compound	space group	system	functional	remark	result
tetragonal Nb2CrC3	I4/mmm	-	r2SCAN meta-GGA	-	maximum local magnetic moment 2.20 μB; volume magnetization μ_0M 0.42 T; magnitude of the spin polarization at the Fermi level 35 %; min(E_non-FM) − E_FM 18.4 meV per magnetic atom
orthorhombic BeH(BH4)	C222_1	-	r2SCAN meta-GGA	the crystal is unstable	energy cost of H2 loss -0.14 eV per molecule
ThSe2	Pnma	(011) surface	r²SCAN+rVV10	-	ionization energy 5.74 eV
hexagonal Mo3GaC2	P6_3/mmc	-	r2SCAN meta-GGA	-	crystal density 8.74 g/cm³; E_hull (compound itself excluded from the hull) 61 meV/atom; density of states at the Fermi level 0.47 per eV per atom